PET-OMat-S+D3(BJ) (machine-learned potential) predicts that rhombohedral potassium niobate in R3m, rhombohedral ((11-20) plane strained biaxially by +2.4%) has a strain energy E_s of 9.785 meV per atom and an average in-plane stress (tensile positive) of 4.623 GPa. SevenNet-l3i5 (machine-learned potential) predicts that TiCuIn in P63/mmc has a cell volume per atom of 16.8 Å^3/atom. r2SCAN gives SnHgSe in Cmme, orthorhombic (+2% equibiaxial strain in (001), other strain components zero) a density of states N(E) averaged over approximately E_F ± 0.2 eV of 0.110 states/eV per atom. OFR2 predicts that ordered In₀.₄Ga₀.₂Al₀.₄Sb in I-4m2, tetragonal has a cell volume per atom of 31.0 Å^3/atom.